Calculated properties

1. orthorhombic C3H10Mn2N2Se2 (Cmc21, no. 36): r2SCAN+rVV10 and HSE06 elastic constant C11 65.5 GPa, elastic constant C12 22.7 GPa, elastic constant C13 21.9 GPa, elastic constant C22 34.9 GPa, elastic constant C23 9.9 GPa, elastic constant C33 42.1 GPa
2. monoclinic Ga2S3: DFT (r2SCAN) elastic constant C44 25.9 GPa, elastic constant C55 24.8 GPa, elastic constant C66 28.6 GPa, elastic constant C15 8.8 GPa, elastic constant C25 -10.3 GPa, elastic constant C35 -4.1 GPa
3. trigonal Cs2TeO3 (P321, no. 150): r2SCAN+rVV10 and r2SCAN elastic constant C11 39.9 GPa, elastic constant C12 22.0 GPa, elastic constant C13 13.9 GPa, elastic constant C33 37.3 GPa, elastic constant C44 6.3 GPa, elastic constant C14 -2.4 GPa
4. monoclinic Ga2TeSe2 (Cc, no. 9): r2SCAN+rVV10 and r2SCAN elastic constant C46 -1.4 GPa